Computed values

[r2SCAN meta-GGA] Zn2InO2(PO4) (C2/c): energy separation between the two highest valence bands = 0.00 eV
[r2SCAN meta-GGA] Fe3Ni (I4/mmm): maximum ρλ over the transport axes = 8.96 ×10⁻¹⁶ Ω m², degree of spin polarization of the current = 63 %